Simulation summary

Task: estimate the r2SCAN+rVV10 result for RbTl2GeS3 (space group C2/m).
Answer: calculated band gap 1.84 eV

Task: estimate the HSE06+D3 result for TlAgS (space group Pnma, #62).
Answer: volume 21.4 Å³/atom

Task: estimate the r2SCAN result for NdFe6Ga6 (space group Immm, #71) (remark: 4f moments left out).
Answer: magnetic moment 1.03 μB/atom

Task: estimate the r2SCAN+DMFT at 600 K with a fixed double counting, paramagnetic result for ScTi2N3 (space group Immm).
Answer: paramagnet's gap by DMFT 0.0 eV, mass enhancement by DMFT 1.17, electronic heat capacity coefficient γ by DMFT, per formula unit 5.7 mJ/(mol K²), largest instantaneous local moment along one axis by DMFT 1.42 μB and paramagnet's largest lasting local moment along one axis by DMFT 0.10 μB

Task: estimate the r2SCAN+U result for SrCo2V2O8 (space group I41cd, #110).
Answer: magnetic moment 0.00 μB/atom

Task: estimate the r2SCAN+DMFT at 600 K with a fixed double counting result for Mn3Co4Si (space group Im-3m, #229) (double counting: fixed, bands: r2scan, kelvin: 600).
Answer: magnetic ions' share of the states at the poorer edge of the gap by DMFT, taken as 0 if there is no gap or a wide band sets it 0.00 % and mean lasting moment of the Mn atoms by DMFT 3.17 μB

Task: estimate the r2SCAN result for Rb2KAlO3 (space group C2/m, #12).
Answer: formation energy -2.13 eV/atom

Task: estimate the PBEsol result for Ca2ZnN (space group Cmcm, #63).
Answer: density 3.35 g/cm³, energy above competing phases 63 meV/atom and states at Fermi level 0.40 per eV per atom

Task: estimate the r2SCAN result for Hf2MnSi2 (space group C2/m, #12).
Answer: bulk modulus 140 GPa

Q: What does r2SCAN+rVV10 give for L21 Ni2ZnGe?
A: The magnetic moment is 0.00 μB/atom.

Task: estimate the r2SCAN+rVV10 result for RbTlGeS3 (space group C2/m, #12).
Answer: bulk modulus 20 GPa

Q: What does r2SCAN+rVV10 give for RaBiO2Br (space group Cmcm, #63)?
A: The volume is 24.0 Å³/atom.

Q: What does r2SCAN give for NaSbTeO6 (space group P-31c, #163)?
A: The formation energy is -1.47 eV/atom.

Task: estimate the r2SCAN result for Rb8Co3O8 (space group C2/m, #12).
Answer: shear modulus 9 GPa and Young's modulus 25 GPa

Task: estimate the PBEsol+DMFT at 600 K with a fixed double counting, paramagnetic result for Fe2MoAl (space group Fm-3m, #225).
Answer: paramagnet's gap by DMFT 0.0 eV, mass enhancement by DMFT 2.11, electronic heat capacity coefficient γ by DMFT, per formula unit 26.3 mJ/(mol K²), largest instantaneous local moment along one axis by DMFT 1.86 μB and paramagnet's largest lasting local moment along one axis by DMFT 0.74 μB

Q: What does r2SCAN give for Sc2Mg2Ni (space group I4/mmm)?
A: The density is 3.27 g/cm³, the energy above competing phases is -2 meV/atom, the cohesive energy is 3.44 eV/atom and the states at Fermi level is 0.45 per eV per atom.

Task: estimate the r2SCAN result for V8Co (space group I4/mmm, #139).
Answer: density 6.70 g/cm³, energy above competing phases 4 meV/atom, cohesive energy 4.74 eV/atom and states at Fermi level 1.11 per eV per atom

Q: What does r2SCAN give for orthorhombic antiperovskite Ca3AsN?
A: The formation energy is -1.30 eV/atom.

Q: What does r2SCAN+DMFT at 600 K, paramagnetic give for ScTi2N2 (space group Immm, #71)?
A: The mass enhancement by DMFT is 1.13, the instantaneous local moment by DMFT is 1.472 μB and the paramagnet's gap by DMFT is 0.0 eV.

Q: What does r2SCAN give for a (001)-oriented surface of KCoN (space group P21/c, #14)?
A: The surface energy is 0.46 J/m2.

Task: estimate the r2SCAN result for a (110)-oriented surface of Sm3GaO6 (space group Cmc21, #36).
Answer: surface energy 1.09 J/m2

Q: What does LDA give for Mo2GaC MAX phase (space group P63/mmc, #194)?
A: The bulk modulus is 219 GPa.

Q: What does r2SCAN give for TiNi2 (space group I4/mmm)?
A: The magnetic moment is 0.00 μB/atom.

Task: estimate the r2SCAN result for RbGa3 (space group I-4m2, #119).
Answer: magnetic moment 0.00 μB/atom